1. orthorhombic La₂O₅Zr (space group Pnma, #62): r²SCAN with HSE06's edges Schottky barrier for electrons against Al(001) by r2SCAN with HSE06's edges 0.95 eV, Schottky barrier for holes against Al(001) by r2SCAN with HSE06's edges 4.26 eV
2. PdCoO₂ (011̄2) (R3̄m)/Ga₇Te₁₀ (011̄2) (R32) interface: r²SCAN+rVV10 shortest distance across 1.93 Å, interface dipole 0.370 eV
3. NaMgF₃ (101) (Pnma)/SrWO₄ (001) (I4₁/a) heterojunction, lattice match 2: r²SCAN+rVV10 with HSE06 band edges valence offset (film less substrate) -1.29 eV, conduction offset (film less substrate) 2.37 eV
4. orthorhombic PZr₃ (space group Pnma, #62): DFT-PBEsol net magnetic moment 0.00 μB per atom